DFT results

rev-vdW-DF2 gives O2Se (space group P212121, no. 19) (+1.2% shear strain between [100] and [001]) a m_e* of 0.85 m₀. rVV10 predicts that CClN (space group I4mm) has a m_e* of 0.89 m₀. r²SCAN gives tetragonal CaO3Ti perovskite (-0.75% uniaxial strain along [001]) (remark: doubtful) a m_e* of 0.86 m₀. HSE06 gives cubic pyrochlore Ca2O7Ta2 (-1% biaxial strain in the (001) plane) a m_e* of 0.68 m₀. PBEsol gives thortveitite-type O7Si2Y2 (at 3 GPa) a m_e* of 0.52 m₀. PBEsol gives Br2IRb (space group R-3m, no. 166) a m_e* of 0.81 m₀. LDA predicts that Ge2N2O (space group Cmc21, no. 36) (+3.38% shear strain between [100] and [010]) has a m_e* of 0.32 m₀. r2SCAN+D3(BJ) gives ITe (space group P-1, no. 2) a m_e* of 0.32 m₀. r2SCAN+rVV10 predicts that C34H16 (space group P21/c, no. 14) (-0.75% biaxial strain in the (001) plane) has a m_e* of 1.21 m₀. PBEsol gives ordered In0.5Ga0.25Al0.25P (space group R3m, no. 160) (-1.6% biaxial strain in the (0001) plane) a m_e* of 0.11 m₀. TPSS predicts that InB3N4 (space group Amm2) has a m_e* of 0.30 m₀. HISS predicts that Al4GdO12Y3 (space group Pm, no. 6) has a m_e* of 2.23 m₀.